Computed values

When Al2PCl2Br (P2/m) is calculated with HSE06, the theoretical band-gap energy is 2.72 eV.